First-principles data

We ran rev-vdW-DF2 on a 3-layer stack of WS2 in AbA BaB AbA stacking (sites lettered from the bottom, anions in capitals) (remark: not checked against measurements; this method probably binds layers somewhat too strongly) and found that its per-interface interlayer cohesive energy is 22.77 meV/Å^2. When a bilayer of WSiGeN4 (N-Ge-N-W-N-Si-N from the bottom) on WSiGeN4 (N-Si-N-W-N-Ge-N from the bottom) sliding from AbBcBbA BcCaCcB to AbBcBbA CaAbAaC stacking (sites lettered from the bottom, anions in capitals) is calculated with rev-vdW-DF2 (remark: not checked against measurements; this method probably binds layers somewhat too strongly), the interlayer cohesive energy is 21.43 meV/Å^2, the energy barrier for interlayer sliding is 12.23 meV per unit cell and the interlayer slip barrier per unit interface area is 1.613 meV/Å^2. We ran optB86b-vdW on an antiparallel bilayer of CdI2-type ZnBr2 on ZrSe2 sliding from AbC AcB to AbC BaC stacking (sites lettered from the bottom, anions in capitals, strained to a common lattice) (remark: not checked against measurements; sensitive to the choice of valence shells) and found that its E_bind in the AbC AcB configuration is 19.18 meV/Å^2, its sliding energy barrier per unit cell out of AbC AcB stacking is 18.53 meV per unit cell, its sliding barrier normalized by interface area, out of AbC AcB stacking is 1.520 meV/Å^2, its sliding energy barrier per unit cell out of AbC BaC stacking is 7.65 meV per unit cell and its interlayer shear strength τ_s out of AbC AcB stacking is 318 MPa. We ran DFT (LDA) on a bilayer of GaSe-type GaInSe2 (Se-Ga-In-Se from the bottom) on GaSe-type GaInSe2 (Se-In-Ga-Se from the bottom) sliding from AbbA BccB to AbbA CaaC stacking (sites lettered from the bottom, anions in capitals) (remark: not checked against measurements; the LDA lacks long-range dispersion) and found that its interlayer cohesive energy is 9.70 meV/Å^2. When a bilayer of H-WSTe (S-W-Te from the bottom) sliding from AbA BcB to AbA CaC stacking (sites lettered from the bottom, anions in capitals) is calculated with rev-vdW-DF2 (remark: not checked against measurements; rough, as the gap is nearly or fully closed; sensitive to the choice of valence shells), the interlayer binding energy (in AbA BcB stacking) is 24.29 meV/Å², the sliding energy barrier from AbA BcB stacking is 27.19 meV per unit cell, the sliding barrier per area (out of AbA BcB stacking) is 2.804 meV/Å², the sliding barrier E_b from the AbA CaC state is 9.34 meV per unit cell and the peak interlayer shear stress (out of AbA BcB stacking) is 656 MPa. When a bilayer of GaSe-type GaInS2 (S-Ga-In-S from the bottom) on HfSe2 sliding from AbC AccA to AbC BaaB stacking (sites lettered from the bottom, anions in capitals, strained to a common lattice) is calculated with rev-vdW-DF2 (remark: not checked against measurements; sensitive to the choice of valence shells), the interlayer binding energy (in AbC AccA stacking) is 17.25 meV/Å², the sliding energy barrier per cell from AbC AccA stacking is 19.86 meV per unit cell, the ΔE/A for sliding out of AbC AccA stacking is 1.645 meV/Å^2, the activation energy for interlayer sliding from AbC BaaB stacking is 9.44 meV per unit cell and the peak sliding shear stress from AbC AccA stacking is 342 MPa. We ran rev-vdW-DF2 on a vertical stack of monolayer SnS2 (top) and polar monolayer CuBiP2S6 (bottom) (√3×√3 on 1×1 cells, rotated by 30°, the polar layer strained to fit, the polar layer's dipole towards SnS2, which lies on its side with the Cu) (remark: not checked against measurements; this method probably binds layers somewhat too strongly) and found that its interlayer cohesive energy is 17.35 meV/Å^2. When single-layer PtSe2 stacked on polar single-layer Al2Se3 with the α-In2Se3 structure (1×1 on 1×1 cells, the polar layer strained to fit, the polar layer's dipole away from PtSe2, which lies on its sixfold side) is calculated with r2SCAN+rVV10 (remark: not checked against measurements), the interlayer cohesive energy is 17.03 meV/Å^2, the perpendicular distance between facing atomic planes of neighbouring layers is 3.210 angstrom, the voltage of the top-side vacuum with respect to the bottom-side vacuum is -2.155 V and the sheet density of electrons donated to PtSe2 by the polar layer is 4.88 ×10¹² cm⁻².